magnesium germanium nitride [R3m, no. 160], under biaxial strain of -0.75% in the (0001) plane | GGA-PBEsol (remark: doubtful) | distance from germanium to the closest atom in its first coordination shell: 1.757 Å | longest Ge bond length in the first coordination shell: 1.757 Å